First-principles data

Nb₃S₄ in P6₃/m, N substituting for S (6-fold site), 1 in 16 | PET-OMat-S (machine-learned potential) | substitution energy: 1.3 eV
Re2SSeTe2, Po substituting for S in a sheet, 1 in 6 | r2SCAN+SOC (remark: doubtful: it includes the strain energy of another functional's geometry) | substitution energy: 1.6 eV
skippenite (Bi₂Se₂Te), Ag substituting for Bi, 1 in 14 | PET-OMat-S+D3(BJ) (machine-learned potential) | substitution energy: 1.3 eV
Ca₈PtIn₂ in P1̄, Ag substituting for In, 1 in 6 | DFT-PBEsol | substitution energy: 0.8 eV
chalcopyrite CuInS₂, Ca substituting for Cu, 1 in 8 | SG4 | substitution energy: -1.6 eV
Ta₂Si in I4/mcm, Zn substituting for Si, 1 in 8 | DFT (r2SCAN) | substitution energy: 1.4 eV
Sc₆Ag₅Bi in C2/m, Lu substituting for Sc (next to 6 Ag, 2 Bi and 6 Sc), 1 in 12 | BEEF-vdW (remark: doubtful: it includes the strain energy of another functional's geometry) | substitution energy: 0.0 eV
Ca5ZnO6 in C2/m, Ga substituting for Zn, 1 in 4 | PET-OMat-S (machine-learned potential) | substitution energy: 0.2 eV
ilmenite-type ZnGeO₃, Te substituting for Ge, 1 in 8 | hybrid DFT (HSE06) | substitution energy: 4.4 eV
In2PSb in Pm, Pb substituting for In (site 4 of 6), 1 in 12 | PET-OMAD-S (machine-learned potential) | substitution energy: 1.0 eV
Y₂Ir₃Ga in R3̄m, Zn substituting for Ga, 1 in 4 | DFT (r2SCAN) | substitution energy: 0.7 eV
chalcopyrite MgSiAs₂, Bi substituting for Mg, 1 in 16 | AM05 (remark: doubtful: it includes the strain energy of another functional's geometry) | substitution energy: 2.5 eV
Cd₂Zn₅S₇ in R3m, N substituting for S (site 5 of 7), 1 in 21 | MACE-MPA-0 (machine-learned potential) | substitution energy: 3.0 eV
Sr₅Sn₃ in Fmmm, Sb substituting for Sn (8-fold site), 1 in 12 | PBEsol+D3(BJ) (remark: doubtful: it includes the strain energy of another functional's geometry) | substitution energy: -0.9 eV
Al₃PAsSb in C222₁, Mg substituting for Al (next to 2 P and 2 Sb), 1 in 12 | r2SCAN+rVV10 (remark: doubtful: it includes the strain energy of another functional's geometry) | substitution energy: 0.8 eV
Ti₅Pd in Cmmm, W substituting for Ti (site 2 of 3), 1 in 20 | SOGGA (remark: doubtful: it includes the strain energy of another functional's geometry) | substitution energy: 0.3 eV
Ti₃WAl₂C₂ in P3m1, Zr substituting for Ti (site 2 of 3), 1 in 12 | BEEF-vdW (remark: doubtful: it includes the strain energy of another functional's geometry) | substitution energy: 0.4 eV
Ti₆Ga₂C in P6̄2m, Ta substituting for Ti (14-fold site), 1 in 18 | PET-OMAD-S (machine-learned potential) | substitution energy: 0.2 eV
Si in Ia3̄, Cd substitutional, 1 in 64 | DFT (r2SCAN) | substitution energy: 1.4 eV
BaGa₃Al₄ in P4/mmm, La substituting for Ba, 1 in 4 | DFT (r2SCAN) | substitution energy: -0.2 eV
ordered Sn₀.₁₂₅Ge₀.₁₂₅Si₀.₇₅ in Amm2, C substituting for Ge, 1 in 4 | hybrid DFT (HSE06) | substitution energy: 2.1 eV
cinnabar-type CdTe in P3₁21, Mo substituting for Cd, 1 in 12 | optB88-vdW (remark: doubtful: it includes the strain energy of another functional's geometry) | substitution energy: 2.5 eV
MgPd₃In₃ in R3̄m, Ag substituting for In, 1 in 12 | rev-vdW-DF2 (remark: doubtful: it includes the strain energy of another functional's geometry) | substitution energy: 0.3 eV
Pd₆CuIn in P4/mmm, Pt substituting for Pd (next to 2 Cu, 2 In and 8 Pd), 1 in 24 | r2SCAN-L (remark: doubtful: it includes the strain energy of another functional's geometry) | substitution energy: 0.0 eV